{"formula": "Cr4TiC5", "sg": "R-3m", "xc": "HSE06", "V/N [Å^3/atom]": 9.1}